Calculated properties

Within GGA-PBEsol, the (001) Pd4Ti3 surface (I4/mmm, no. 139) (10.2 Å slab) is found to have a density of states within about 0.2 eV of the Fermi level of 1.203 states/eV per atom. Within PET-OMat-S (machine-learned potential), the (100) V5Nb3 surface (Cmmm, no. 65) (7.8 Å slab) is found to have a surface energy of 2.25 J/m2. HfTeH2 (R3m, no. 160) was studied in HSE, where its mean electron effective mass equals 0.28 m_e. RhIr2Cr (Ama2, no. 40) was studied in LDA (remark: doubtful: it includes the strain energy of another functional's geometry), where its formation energy equals -0.16 eV/atom. A neutral N monovacancy (V_N) (site 2 of 7) in In8N7As (Pm, no. 6) (32-atom supercell) was studied in HSE12s, where its density of states within about 0.4 eV of the Fermi level equals 0.111 states/eV per atom. Within r²SCAN, the (110) PtU2C2 surface (I4/mmm, no. 139) (9.8 Å slab) is found to have a net magnetic moment of 0.67 μB/atom. Within HSE, a neutral vanadium self-interstitial in NbVO4 (Pmma, no. 51) (pure-element reservoirs, 24-atom supercell) (remark: doubtful: it includes the strain energy of another functional's geometry) is found to have a formation energy of 0.83 eV. Within GGA-PBEsol, Sc2Zr3Ni2 (C2/m) is found to have a formation energy of -0.27 eV/atom. ordered Mg0.2Zn0.8O (Immm, no. 71) was studied in GGA-PBEsol, where its formation energy equals -1.64 eV/atom. the (11-20) ordered Ba0.8Ca0.2Te surface (R-3m, no. 166) (7.2 Å slab) was studied in MS0, where its ionization energy equals 3.79 eV. F substituting for Cl in NbCl2BrI (Immm) (1 in 12) was studied in HSE06+D3(BJ), where its computed widest gap near the Fermi level equals 1.990 eV and its computed gap between filled and empty levels equals 1.990 eV. Within r²SCAN, the (11-20) surface of ScCrAs2 (R-3m) (5.6 Å film) is found to have a net magnetic moment of 0.82 μB/atom. Within r2SCAN+D3(BJ), Ti3Se2 (I4/mmm, no. 139) is found to have a lattice constant a of 3.348 Å, a lattice constant c of 16.29 Å, a density of 5.485 g/cm³, a mean distance to the nearest neighbour of 2.589 Å and a mean spacing of the layers of 8.143 Å. Within PBEsol+DMFT, vanadium incorporated on the Hf sublattice in AlFe4Hf (F-43m, no. 216) (sublattice concentration 1/4) is found to have a largest lasting moment of a d shell in the paramagnet of 1.108 μB and a largest instantaneous moment of a d shell of 2.055 μB. The (110) surface of ZrW4Mo5 (P4/mmm) (6.7 Å film) was studied in r²SCAN, where its work function equals 4.69 eV. the (0001) ZnCu2Mg4 surface (R-3m, no. 166) (21.1 Å slab) was studied in HSEsol (remark: doubtful: it includes the strain energy of another functional's geometry), where its surface energy equals 0.91 J/m2. Within HSE, K2IClF2 (I4mm, no. 107) is found to have a density of 2.949 g/cm³, a mean distance to the nearest neighbour of 2.476 Å and a mean distance from I to its 2 nearest neighbours of 2.364 Å. A neutral N interstitial in ScHf5N5 (P-1) (33-atom cell) was studied in r²SCAN, where its largest shift of a host atom equals 0.035 Å. Within HSE, ZnNiCoTi (I-4m2, no. 119) is found to have a computed band gap of 0.00 eV. Within GGA-PBEsol, Hg2Cu4Si2Te3S5 (Pm, no. 6) is found to have an energy of mixing from Cu2HgSiS4 and Cu2HgSiTe4 in the Pmn21 structure of 47.57 meV/atom. A neutral interstitial H atom (H_i) in MoTaS2Te2 (Pm, no. 6) (24-atom supercell) was studied in r2SCAN+rVV10, where its largest shift of a host atom equals 0.069 Å. Within HSE, a neutral Cu-on-Al antisite (Cu_Al) in Al3Cu4 (R-3, no. 148) (28-atom supercell, Al-rich conditions) (remark: doubtful: it includes the strain energy of another functional's geometry) is found to have a formation energy of 0.12 eV. Within vdW-DF2, a film, in (10-11) orientation, of MoTa6 (~8 Å thick ({653} of the parent cubic lattice)) is found to have a density of states within about 0.2 eV of the Fermi level of 1.113 states/eV per atom. Pb incorporated on the vanadium sublattice (Pb_V) in tetragonal V2MnO4 (I41/amd, no. 141) (sublattice concentration 1/8) was studied in r2SCAN-L (remark: not the ground state; doubtful: it includes the strain energy of another functional's geometry), where its substitution energy equals 3.78 eV. Within PBEsol+D3(BJ), the (101) surface of K2SCl4Br2 (I4/m) (17.0 Å film) (remark: doubtful: it includes the strain energy of another functional's geometry) is found to have a surface energy of 0.25 J/m2. Within GGA-PBEsol, the (001) facet of K2NiF4-type potassium tetrafluorocobaltate(II) (19.6 Å slab) is found to have a net magnetic moment of 0.43 μB/atom. Within r²SCAN, BiKSSe (R3m, no. 160) is found to have a formation energy of -0.93 eV/atom. Within vdW-DF3-opt1, 1T-titanium diselenide (P-3m1, no. 164) (remark: doubtful: the average over energy may be far from the value at the Fermi level itself, and can even change the other way) is found to have a density of states within about 0.4 eV of the Fermi level of 0.362 states/eV per atom. Te incorporated on the S sublattice (Te_S) (next to 1 Cd and 3 Hg) in Hg6CdMgS8 (P-42m, no. 111) (sublattice concentration 1/16) was studied in PET-MAD-S 1.6 (machine-learned potential), where its substitution energy equals 0.39 eV. Within GGA-PBEsol, the (100) matlockite-type gadolinium oxychloride surface (5.8 Å slab) is found to have a largest spin moment on one atom of 6.858 μB. Within GGA-PBEsol, a film, in (101) orientation, of AgTiZr (approximately 10 Å thick, with Au on the outermost Ag sites) is found to have a work function of 4.04 eV. the (010) Cd2BeMgTe4 surface (Cm, no. 8) (11.0 Å slab) was studied in HSE, where its computed band gap equals 2.60 eV.